DFT results

DFT-r2SCAN run on MoFeAl4 (space group F222, No. 22) finished: D_calc = 4.99 g/cm^3, energy relative to the most stable decomposition products = 119 meV/atom, crystal binding energy relative to isolated atoms = 4.31 eV/atom, density of states at the Fermi level = 0.29 per eV per atom
r2SCAN+rVV10 run on RbYb2Br5 (space group I4/mcm, No. 140) finished: D_calc = 5.89 g/cm^3, energy relative to the most stable decomposition products = 20 meV/atom, crystal binding energy relative to isolated atoms = 3.73 eV/atom
r2SCAN+U run on VWF6 (space group R-3, No. 148) finished: D_calc = 5.32 g/cm^3
DFT-r2SCAN run on CdClF (space group P4/nmm, No. 129) finished: D_calc = 5.36 g/cm^3, energy relative to the most stable decomposition products = 76 meV/atom, crystal binding energy relative to isolated atoms = 2.94 eV/atom
DFT-r2SCAN run on ordered Rb0.5K0.5NO3 (space group R3m, No. 160) finished: D_calc = 2.53 g/cm^3, energy relative to the most stable decomposition products = 5 meV/atom
DFT-r2SCAN run on Na2Cd(CO3)2 (space group R-3, No. 148) finished: D_calc = 3.65 g/cm^3, energy relative to the most stable decomposition products = 6 meV/atom, crystal binding energy relative to isolated atoms = 4.93 eV/atom
DFT-r2SCAN run on NaFeS2 (space group I-42d) finished: D_calc = 2.59 g/cm^3, crystal binding energy relative to isolated atoms = 3.82 eV/atom
DFT-r2SCAN run on CsHgScTe3 (space group Cmcm, No. 63) finished: D_calc = 5.84 g/cm^3, energy relative to the most stable decomposition products = 11 meV/atom, crystal binding energy relative to isolated atoms = 3.05 eV/atom
DFT-r2SCAN run on thortveitite (scandium disilicate) finished: D_calc = 3.39 g/cm^3, energy relative to the most stable decomposition products = -31 meV/atom, crystal binding energy relative to isolated atoms = 6.81 eV/atom; vs observed: density 3.3 g/cm³ (thortveitite)
r2SCAN+D4 run on PNH3Cl3 (space group P2_1/m, No. 11) finished: D_calc = 1.77 g/cm^3, energy relative to the most stable decomposition products = 141 meV/atom
r2SCAN+rVV10 run on Ga(IO3)3 (gallium iodate) (space group P6_3, No. 173) finished: D_calc = 5.35 g/cm^3, crystal binding energy relative to isolated atoms = 3.23 eV/atom
r2SCAN+rVV10 run on MgNi2Se4 (space group C2/m) finished: D_calc = 5.65 g/cm^3, crystal binding energy relative to isolated atoms = 3.76 eV/atom, density of states at the Fermi level = 0.443 per eV per atom
DFT-r2SCAN run on MgIn3 (space group Pm-3m, No. 221) finished: D_calc = 6.30 g/cm^3, crystal binding energy relative to isolated atoms = 2.30 eV/atom, density of states at the Fermi level = 0.32 per eV per atom
r2SCAN+rVV10 run on Ni5Be3Bi2 (space group P4/nmm, No. 129) finished: D_calc = 8.95 g/cm^3, energy relative to the most stable decomposition products = 48 meV/atom, crystal binding energy relative to isolated atoms = 4.36 eV/atom, density of states at the Fermi level = 0.31 per eV per atom
DFT-PBE run on NaMnCrF6 (space group P-31c, No. 163) finished: D_calc = 3.55 g/cm^3, energy relative to the most stable decomposition products = 33 meV/atom, crystal binding energy relative to isolated atoms = 4.37 eV/atom; vs observed: NaMnCrF6 (P321): density 3.52 g/cm³ (single crystal)
DFT-r2SCAN run on Tm3Al2 (space group P42/mnm) finished: D_calc = 7.61 g/cm^3, energy relative to the most stable decomposition products = 15 meV/atom, density of states at the Fermi level = 0.63 per eV per atom